Computed values

Crystal & Space group & Case & Functional & Computed E_gap [eV] \\
\hline
Ge4SSe2Te & P2/m & at 6 GPa & WC & 0.00 \\
Ag3AlGa2S6 & P31c & +0.8% uniaxial strain along [11-20] & B1WC & 2.10 \\